Simulation summary

CH$_{3}$F on Mo(110) by detailed balance with unit sticking on r2SCAN+rVV10//rev-vdW-DF2 (remark: the same calculation in rev-vdW-DF2 missed its lab check on binding energies) => log10 k$_{des}$ (s⁻¹) at 200 °C 10.4, log10 k$_{des}$ (s⁻¹) at 300 °C 11.0, log10 k$_{des}$ (s⁻¹) at 400 °C 11.5
gaseous c-C3H6, name: cyclopropane by ωB97X-D3(BJ) => zero-point vibrational energy 2.234 eV
Al(CH$_{3}$)$_{2}$Cl on W(110) by rev-vdW-DF2 (remark: this method missed its lab check; some starts fell apart, so it may be short-lived) => adsorbate binding energy (negative = attractive) -2.08 eV, formation energy ΔE$_{f}$ with respect to solid aluminum and gaseous CH$_{4}$, HCl and H$_{2}$ -1.93 eV
CuAl2 (I4/mcm), Ta on Cu's site, rich limits set by the pure elements or spontaneous vacancies, ignoring other compounds by RPBE on r2SCAN geometries (remark: not checked against measurements) => heat of solution of bulk tantalum at the Cu-rich limit 1.81 eV, heat of solution of bulk tantalum at the Al-rich limit 1.36 eV
(2×2)-O_hcp/Ru(0001) at θ_O = 0.25, F atom (in FN; bonded to N) of reacted NF3 (split into FN (on Ru) and 2 × F (on Ru)), areal coverage of 0.99 per square nanometer by r2SCAN on r2SCAN+rVV10 geometries (remark: other products may be lower) => ground-state partial charge on F from Bader analysis -0.31 e, F Bader charge (core-hole state, incl. hole charge) 0.12 e, screening electrons gained by the adsorbate with the core hole (Bader count, which overstates charge transfer) 0.79
a-InGaZnO$_{4}$ (cooling rate 3 K/ps), In atom (bonded to 5 O; 3.94 Å from the defect) at interstitial H (charge -1; as H on metal; nearest metals Zn at 1.5 Å, Ga at 2.5 Å, Ga at 2.7 Å, In at 2.9 Å and Ga at 3.0 Å) by r²SCAN (remark: such values missed their lab check, which had only other elements; a learned potential made the glass; usually not the lowest form at this charge; includes a lasting rearrangement of the glass) => C_Q (e²qQ/h) of ¹¹⁵In 263 MHz, electric-field-gradient (EFG) asymmetry η 0.23
pristine Co(0001), surface Co atom (bonded to 9 Co, and to 3 C of the adsorbate; 0.3 Å above the adsorbate-free surface's top heavy atom) beside intact adsorbed hexafluorobutadiene, areal coverage of 1.19 per square nanometer by RPBE ΔSCF on r2SCAN+rVV10 geometries (remark: its lab check passed, but had no case like this; about the mean of a spin-split line) => cobalt 2p3/2 core-electron binding energy shift (ΔCEBE) from the same level in the substrate 0.13 eV
electron-induced heterolysis Y(SH)$_{3}$ → Y(SH)$_{2}$⁺ + SH⁻ in the gas phase by ωB97M-V//ωB97X-D3(BJ) (remark: not checked against measurements) => thermodynamic threshold (T = 0 K) 8.05 eV